Calculated properties

reduced-density amorphous InGaZnO$_{4}$ (ρ = 5.53 g cm⁻³), In atom (with a share of the trapped electrons; neighbours O at 2.07, 2.21, 2.29 and 2.32 Å; nearest metal Zn at 2.80 Å; 1.55 Å from the defect) at an O vacancy (charge 0; the missing O was bonded to 2 In and 2 Zn; nearest metals In at 1.6 Å, In at 1.9 Å, Zn at 2.4 Å, Zn at 3.1 Å and Ga at 3.6 Å)
functional: r2SCAN meta-GGA
remark: such values missed their lab check, which had only other elements; a learned potential made the glass
C_Q(¹¹⁵In): -288 MHz
quadrupolar asymmetry: 0.43